Calculated properties

crystal & symmetry & method & result \\
\hline
CoBe3 & I4/mmm & DFT-r2SCAN & unscreened plasma energy of the conduction electrons 4.76 eV; lowest bare plasma energy over all polarisations 3.43 eV; lowest-energy plasmon 21.01 eV; solar absorptance at zero transmittance 47 %; daylight transmission at 10 nm thickness 23 %; bandwidth of hyperbolic dispersion 0.19 eV \\
SrFe(PO$_4$)$_2$ & #2 & r2SCAN+U & formation energy relative to the convex hull 136 meV/atom; volumetric mass density 3.54 g/cc \\
HfTi$_2$Rh & #123 & DFT-r2SCAN & unscreened plasma energy of the conduction electrons 3.83 eV; lowest bare plasma energy over all polarisations 3.41 eV; lowest-energy plasmon 9.73 eV; plasmonic FOM (−Re ε/Im ε) at 633 nm 0.20; solar absorptance at zero transmittance 39 %; daylight transmission at 10 nm thickness 22 % \\
BOS & #1 & r2SCAN + SOC & band gap E$_g$ including spin-orbit coupling (r2SCAN) 1.38 eV \\
Fe$_2$Pt$_3$Cu & #123 & DFT-r2SCAN & N_3d(E$_F$) of Fe in states/(eV·Fe atom) 0.88; N_5d(E$_F$) of Pt in states/(eV·Pt atom) 0.31; N_3d(E$_F$) of Cu in states/(eV·Cu atom) 0.20 \\
BaCaPd$_2$P$_2$ & #164 & DFT-r2SCAN & ρλ product along the least favorable axis 53.3 ×10⁻¹⁶ Ω m² \\
LaSbAs$_2$ & #8 & r2SCAN+rVV10 & color coordinate L* 76; a* value -2; b* 0.00; CIELAB chroma 2 \\
double perovskite ReCoCa2O6 & - & r2SCAN+U & unsigned quadrupole coupling constant (QCC) of Co 95.7 MHz; frequency of the uppermost Co NQR line 19.3 MHz; rhenium electric field gradient (V$_{zz}$) 15.5 ×10²¹ V/m²; electric field gradient asymmetry η at the rhenium nucleus 0.16; unsigned quadrupole coupling constant (QCC) of Re 726 MHz; frequency of the uppermost Re NQR line 217 MHz \\